At the rev-vdW-DF2 level, an atomically thin sheet of SSnTe (bilayer, 180° twist, Te on top of S) shows a density of states N(E) averaged over approximately EF ± 0.2 eV of 0.452 states/eV per atom and a bilayer binding energy of 0.209 J/m2.